formula; system; functional; result
gaseous SnOBr2; name: dibromooxotin; ωB97M-V//ωB97X-D3(BJ); "O 2p character of the excess-electron orbital in the relaxed anion 67 %; Sn 5s character of the excess-electron orbital in the relaxed anion 12 %; Br 4p character of the excess-electron orbital in the relaxed anion 11 %; Sn 5p character of the excess-electron orbital in the relaxed anion 6 %; rms radius of the anion orbital holding the extra electron after geometry relaxation 1.9 angstrom"
gaseous POF2; name: difluorooxophosphorus; ωB97M-V//ωB97X-D3(BJ); "O 2p character of the excess-electron orbital in the relaxed anion 40 %; P 3s character of the excess-electron orbital in the relaxed anion 23 %; P 3p character of the excess-electron orbital in the relaxed anion 18 %; F 2p character of the excess-electron orbital in the relaxed anion 13 %; proportion of the additional electron's orbital in the relaxed negative ion not described by the free atoms' occupied shells 6 %; rms radius of the anion orbital holding the extra electron after geometry relaxation 1.6 angstrom"
gaseous AlOF2; name: difluorooxoaluminium; ωB97M-V//ωB97X-D3(BJ); "O 2p character of the excess-electron orbital in the relaxed anion 90 %; Al 3p character of the excess-electron orbital in the relaxed anion 6 %; rms radius of the anion orbital holding the extra electron after geometry relaxation 1.1 angstrom"
gaseous IrO2(OH); name: hydroxodioxoiridium; ωB97M-V//ωB97X-D3(BJ); "O 2p character of the excess-electron orbital in the relaxed anion 53 %; Ir 5d character of the excess-electron orbital in the relaxed anion 46 %; rms radius of the anion orbital holding the extra electron after geometry relaxation 1.4 angstrom"
gaseous OiPr; name: isopropoxyl radical; ωB97M-V//ωB97X-D3(BJ); "O 2p character of the excess-electron orbital in the relaxed anion 79 %; H 1s character of the excess-electron orbital in the relaxed anion 13 %; rms radius of the anion orbital holding the extra electron after geometry relaxation 1.4 angstrom"
gaseous PbOF; name: fluorooxolead; ωB97M-V//ωB97X-D3(BJ); "O 2p character of the excess-electron orbital in the relaxed anion 85 %; Pb 6p character of the excess-electron orbital in the relaxed anion 6 %; rms radius of the anion orbital holding the extra electron after geometry relaxation 1.4 angstrom"
gaseous BrO2; name: bromine dioxide; ωB97M-V//ωB97X-D3(BJ); "O 2p character of the excess-electron orbital in the relaxed anion 64 %; Br 4p character of the excess-electron orbital in the relaxed anion 33 %; rms radius of the anion orbital holding the extra electron after geometry relaxation 1.6 angstrom"
gaseous Sn(OH)3; name: trihydroxotin; ωB97M-V//ωB97X-D3(BJ); "O 2p character of the excess-electron orbital in the relaxed anion 34 %; Sn 5s character of the excess-electron orbital in the relaxed anion 32 %; Sn 5p character of the excess-electron orbital in the relaxed anion 26 %; rms radius of the anion orbital holding the extra electron after geometry relaxation 2.0 angstrom"